Calculated properties

Si0.5Ge0.5(100), with OH on each dimer's Si and H on its Ge, on alternate sides of the row, reaction O-H* + MoO2Cl2 → O-MoO2Cl* + HCl (first ligand exchange), 1.22 nm² cell by transition-state theory on r²SCAN+rVV10 (remark: this method missed its lab check on barriers; one random arrangement of the alloy) => log10 of the rate of crossing the barrier in s⁻¹ (from the gas at 1 Torr, per free site, 100 °C) 4.2, log10 of the rate of crossing the barrier in s⁻¹ (from the gas at 1 Torr, per free site, 200 °C) 3.4, log10 of the rate of crossing the barrier in s⁻¹ (from the gas at 1 Torr, per free site, 300 °C) 2.8, log10 of the rate of crossing the barrier in s⁻¹ (from the gas at 1 Torr, per free site, 400 °C) 2.5, log10 of the rate constant of crossing the barrier in s⁻¹ (from the adsorbed state, 100 °C) 5.7, log10 of the rate constant of crossing the barrier in s⁻¹ (from the adsorbed state, 200 °C) 7.1
H-covered Si(001)-2×1 with rebonded SB steps, reaction PH3(g) + H* → PH2* + H2(g) (exchange with a surface group; the two bonds swap partners) at a surface Si atom that is rebonded to a step, 4.73 nm² cell by transition-state theory on rev-vdW-DF2//r²SCAN+rVV10 (remark: not checked against measurements) => log10 of the rate of crossing the barrier in s⁻¹ (from the gas at 1 Torr, per free site, 400 °C) -10.6, log10 of the rate of crossing the barrier in s⁻¹ (from the gas at 1 Torr, per free site, 600 °C) -7.4, log10 of the rate of crossing the barrier in s⁻¹ (from the gas at 1 Torr, per free site, 800 °C) -5.4, log10 of the rate of crossing the barrier in s⁻¹ (from the gas at 1 Torr, per free site, 1000 °C) -3.9, log10 of the rate constant of crossing the barrier in s⁻¹ (from the adsorbed state, 400 °C) -2.7
OH-terminated α-cristobalite SiO$_2$(101) (4.9 single silanols/nm²), etch step (*O)SiF3 + HCl(g) → *OH + SiClF3(g) (HCl breaking the last Si-O back bond; once the site has reacted with 2 HF), cell area 1.63 nm² by transition-state theory on HSE06-D3(BJ)//r²SCAN+rVV10 (remark: r2SCAN+rVV10 missed its lab check on barriers) => log10 of the rate of crossing the barrier in s⁻¹ (from the gas at 1 Torr, per free site, 25 °C) -15.0, log10 of the rate of crossing the barrier in s⁻¹ (from the gas at 1 Torr, per free site, 250 °C) -7.8, log10 of the rate of crossing the barrier in s⁻¹ (from the gas at 1 Torr, per free site, 600 °C) -3.8, log10 of the rate constant of crossing the barrier in s⁻¹ (from the adsorbed state, 25 °C) -13.0, log10 of the rate constant of crossing the barrier in s⁻¹ (from the adsorbed state, 250 °C) -2.4, log10 of the rate constant of crossing the barrier in s⁻¹ (from the adsorbed state, 600 °C) 3.2
stepped 4H-SiC(000$\bar{1}$) surface with bilayer steps, H-terminated except at the reaction site, reaction H2O(g) → OH* + H* (dissociative adsorption; OH goes to the Si atom and H to the C atom) at an atom of a step's edge and a top atom bonded to it (bare Si and bare C), surface supercell of 2.62 nm² by transition-state theory on ωB97M-V//r²SCAN+rVV10 (remark: r2SCAN+rVV10 missed its lab check on barriers) => log10 of the rate of crossing the barrier in s⁻¹ (from the gas at 1 Torr, per free site, 1350 °C) 4.7, log10 of the rate of crossing the barrier in s⁻¹ (from the gas at 1 Torr, per free site, 1600 °C) 4.5, log10 of the rate constant of crossing the barrier in s⁻¹ (from the adsorbed state, 1100 °C) 12.4, log10 of the rate constant of crossing the barrier in s⁻¹ (from the adsorbed state, 1350 °C) 12.5, log10 of the rate constant of crossing the barrier in s⁻¹ (from the adsorbed state, 1600 °C) 12.5
adsorbate-free m-HfO$_2$($\bar{1}$11), etch step CH3F(g) → CH3 (on 1 O) + F (on 1 Hf) (CH3F breaking its C-F bond), cell area 1.31 nm² by transition-state theory on HSE06-D3(BJ)//r²SCAN+rVV10 (remark: not checked against measurements) => log10 of the rate of crossing the barrier in s⁻¹ (from the gas at 1 Torr, per free site, 250 °C) -7.9, log10 of the rate of crossing the barrier in s⁻¹ (from the gas at 1 Torr, per free site, 600 °C) -3.9, log10 of the rate constant of crossing the barrier in s⁻¹ (from the adsorbed state, 25 °C) -15.1, log10 of the rate constant of crossing the barrier in s⁻¹ (from the adsorbed state, 250 °C) -3.5, log10 of the rate constant of crossing the barrier in s⁻¹ (from the adsorbed state, 600 °C) 2.8
H-covered Ge(001)-2×1, reaction SiH4(g) + H* → SiH3* + H2(g) (exchange with a surface group; the molecule's Si atom gives one of its own H atoms to the leaving group, and takes the surface's) at a surface Ge atom, 2.56 nm² cell by transition-state theory on r²SCAN+rVV10 (remark: not checked against measurements) => log10 of the rate of crossing the barrier in s⁻¹ (from the gas at 1 Torr, per free site, 300 °C) -13.8, log10 of the rate of crossing the barrier in s⁻¹ (from the gas at 1 Torr, per free site, 400 °C) -10.9, log10 of the rate of crossing the barrier in s⁻¹ (from the gas at 1 Torr, per free site, 500 °C) -8.7, log10 of the rate constant of crossing the barrier in s⁻¹ (from the adsorbed state, 300 °C) -6.4
amorphous Si3N4 with 4.3 NH2 and 4.3 NH per nm², etch step (*N)3Si(NH2) + HF(g) → (*N)2SiF(NH2) + *NH (HF breaking the Si-N back bond, with a neighbouring group of the surface as the proton's relay), at the Si that starts bonded to N at 1.73, N at 1.73, N at 1.79 and N at 1.79 Å, whose 1.79 Å bond breaks, 1.16 nm² cell by transition-state theory on HSE06-D3(BJ)//r²SCAN+rVV10 (remark: r2SCAN+rVV10 missed its lab check on barriers; a higher saddle may lie on the way; its edge-sharing tetrahedra may be unusually reactive; one patch of a glass that a learned potential made; one site of one small amorphous model; the surface is metastable, as it has a lower form) => log10 of the rate of crossing the barrier in s⁻¹ (from the gas at 1 Torr, per free site, 250 °C) -4.6, log10 of the rate of crossing the barrier in s⁻¹ (from the gas at 1 Torr, per free site, 600 °C) -2.2, log10 of the rate constant of crossing the barrier in s⁻¹ (from the adsorbed state, 25 °C) -14.5, log10 of the rate constant of crossing the barrier in s⁻¹ (from the adsorbed state, 250 °C) -3.3, log10 of the rate constant of crossing the barrier in s⁻¹ (from the adsorbed state, 600 °C) 2.6
Si$_{0.75}$Ge$_{0.25}$(001)-2×1 with H surface coverage, in-plane lattice constant fixed to that of Si (ε = −1.0%), reaction Si3H8(g) + H* → SiH3* + Si2H6(g) (exchange with a surface group; the molecule's Si atom gives one of its own H atoms to the leaving group, and takes the surface's) at a surface Si atom, surface supercell of 2.36 nm² by transition-state theory on rev-vdW-DF2//r²SCAN+rVV10 (remark: not checked against measurements; one random arrangement of the alloy) => log10 of the rate of crossing the barrier in s⁻¹ (from the gas at 1 Torr, per free site, 400 °C) -8.8, log10 of the rate of crossing the barrier in s⁻¹ (from the gas at 1 Torr, per free site, 600 °C) -6.4, log10 of the rate of crossing the barrier in s⁻¹ (from the gas at 1 Torr, per free site, 800 °C) -4.8, log10 of the rate of crossing the barrier in s⁻¹ (from the gas at 1 Torr, per free site, 1000 °C) -3.7, log10 of the rate constant of crossing the barrier in s⁻¹ (from the adsorbed state, 400 °C) 0.1, log10 of the rate constant of crossing the barrier in s⁻¹ (from the adsorbed state, 600 °C) 3.1